Simulation summary

Task: estimate the PBEsol result for a (1 0 0)-oriented GaZnCa6 surface (I4/mmm) (film 5.2 angstroms in thickness).
Answer: mean density of states in a window of roughly ±0.2 eV centred on E_F 0.868 states/eV per atom

Q: What does r2SCAN give for a (1 0 0)-oriented Cd5STe4 surface (Imm2) (film 6.7 angstroms in thickness)?
A: The γ_surf is 0.31 J m-2.

Task: estimate the HSE06 result for lithium hydroxide (LiOH) (Ama2).
Answer: calculated band-gap energy 6.56 eV

Q: What does MACE-MPA-0 (machine-learned potential) give for a (0 1 0)-oriented Ge2Si2C surface (Cm) (film 3.6 angstroms in thickness)?
A: The γ_surf is 0.73 J m-2.

Q: What does r2SCAN give for a Mn-on-Mg substitution (Mn_Mg) (4-fold site) in majindeite (Mo3Mg2O8) (1 in every 4 substituted) (remark: doubtful: the cells may differ in a second way, such as a distortion that only some of them made, so their differences needn't come from the stated change)?
A: The unit-cell parameter a is 5.755 angstrom, the c-axis length is 10.21 angstrom, the ⟨d_NN⟩ (dopant site, 4-fold coordination) is 1.979 angstrom and the ΔV_atom/V_atom is -1.189 %.

Q: What does r2SCAN+D3(BJ) give for neutral O in an interstitial position (O_i) in TaRbSBr4 (C2) (vs. pure elements, 28 atoms/cell)?
A: The defect formation energy is -1.09 eV.

Task: estimate the LDA result for a (1 0 0)-oriented Al2GaInP4 surface (I-42m) (film 13.9 angstroms in thickness).
Answer: electron affinity 4.32 eV

Q: What does PET-OMat-S (machine-learned potential) give for RhFeS4 (P21/c)?
A: The average volume per atom is 14.4 Å³ per atom.

Q: What does r2SCAN+rVV10 give for a Ni-on-Rh substitution (Ni_Rh) in Rh3La7 (P63mc) (1 in every 12 substituted) (remark: doubtful: the moment doesn't fit the electron count, so bands are partly filled on this k-mesh)?
A: The total spin moment per cell is 5.563 Bohr magnetons and the largest atomic spin magnetic moment is 0.127 Bohr magnetons.

Q: What does HSE06 give for a P-on-Se substitution (P_Se) (site 3 of 5) in Cd6Se5Te (Pm) (1 in every 10 substituted) (remark: doubtful)?
A: The calculated widest band gap in the vicinity of the Fermi level is 1.001 eV, the total spin moment per cell is 0.000 Bohr magnetons and the largest atomic spin magnetic moment is 0.000 Bohr magnetons.

Q: What does PBEsol give for an In-on-Ti substitution (In_Ti) in Mo2TiSi2C5 (R3m) (1 in every 4 substituted)?
A: The mean density of states in a window of roughly ±0.4 eV centred on E_F is 0.366 states/eV per atom.

Task: estimate the PBEsol result for CaNiO3 (R-3c).
Answer: bulk modulus 178 GPa

Task: estimate the r2SCAN result for a neutral Ca-site vacancy (V_Ca) (4-fold site) in dicalcium plumbide (Ca2Pb) (Pnma) (supercell size: 24 atoms, chemical potential limit: Pb-rich) (remark: doubtful: it includes the strain energy of another functional's geometry).
Answer: defect formation energy 0.60 eV

Task: estimate the PBEsol result for PbSi2Ge2O9 (Ama2).
Answer: m_h* (harmonic average over directions) 3.070 m_0

Task: estimate the PBEsol result for Ca3Ba3As2P4 (P-62m).
Answer: calculated HOMO-LUMO energy gap ΔE_HL 0.084 eV

Task: estimate the HSE06 result for the (100) surface of BaZn2Sb2 (P4/nmm) (10.1 Å film) (remark: doubtful: it includes the strain energy of another functional's geometry).
Answer: γ_surf 0.37 J m-2